a-InGaZnO<sub>4</sub> (cooling rate 3 K/ps), O atom (bonded to 1 Ga and 2 Zn; to 1 Ga and 3 Zn without the defect; 2.63 Å from the defect) at an O vacancy holding one H (charge -1; as H on metal; the missing O was bonded to 2 Ga and 2 Zn; nearest metals Zn at 1.3 Å, Zn at 1.6 Å, Ga at 2.3 Å, In at 2.8 Å and Ga at 3.2 Å) by HSE06 on r2SCAN geometries (remark: such values missed their lab check; a learned potential made the glass; it may ionize in a larger cell; metals trap two of the electrons, and in HSE06 such forms are almost never as stable as charge +1) => oxygen-17 quadrupolar coupling C_Q -3.37 MHz
(101)-oriented alpha-cristobalite SiO<sub>2</sub> with 4.9 Q3 Si-OH surface sites per nm², band of the O-H stretch of hydrogen-bonded OH bonded to In and Si (one mode per cell) at the reacting site after the step O-H* + InMe3 → O-InMe2* + CH4, cell covering 1.6 square nanometres by PBEsol (remark: not checked against measurements; the product may have lower forms; rough, from few k-points) => infrared intensity per cell, sum of the two in-plane polarizations 830 km/mol
bare Ru(0001), reaction Pt(MeCp)Me3 → C9H15Pt* + H* (dissociative adsorption), 1.01 nm² cell by r2SCAN+rVV10 (remark: not checked against measurements) => adsorption energy before reaction, E(adsorbed) − E(separated) -1.77 eV, reaction energy from separated reactants to product -2.39 eV, energy change from the separated reactants to the product, at the best site located -2.52 eV